First-principles data

compound; system; functional; surface energy [J/m²]
β-Sn-type indium(III) antimonide (100) surface; 8.7-Å-thick slab; GGA-PBEsol; 0.45